First-principles data

Within DFT (PBEsol), MoNb₄N₅ (molybdenum niobium nitride) in #187 is found to have a volume per atom of 10.5 Å3/atom.
intermetallic LuZr₃ in #123 was studied in DFT (PBEsol), where its volume per atom equals 23.3 Å3/atom.